Calculated properties

DFT-r2SCAN run on Mg2Zn3SSe4 (space group R3m), +1.5% biaxial strain in the (10-10) plane finished: c = 50.52 Å, crystallographic density Dx = 4.140 g/cm³, mean nearest-neighbour distance = 2.458 Å, minimum first-shell distance around Zn = 2.350 Å, longest Zn bond length in the first coordination shell = 2.487 Å, ε⊥ (normal to the (10-10) plane) = -1.261 %
r2SCAN+D3(BJ) run on CO2 (space group Pbcn) finished: c = 5.708 Å, crystallographic density Dx = 1.707 g/cm³, mean nearest-neighbour distance = 1.160 Å; vs measured: CO2 (solid, Pa-3): density 1.56 g/cm³ (solid)
DFT-r2SCAN run on CaLaZn (space group I4mm), +0.8% uniaxial strain along [100] finished: c = 13.65 Å, crystallographic density Dx = 4.391 g/cm³, mean nearest-neighbour distance = 3.176 Å, minimum first-shell distance around Zn = 3.173 Å, longest Zn bond length in the first coordination shell = 3.182 Å, average transverse strain = -0.191 %
DFT-r2SCAN run on TaAgCu (space group P4/nmm), -1.5% uniaxial strain along [100] finished: c = 12.26 Å, crystallographic density Dx = 12.46 g/cm³, mean nearest-neighbour distance = 2.738 Å, minimum first-shell distance around Ta = 2.743 Å, longest Ta bond length in the first coordination shell = 3.016 Å, average transverse strain = 0.496 %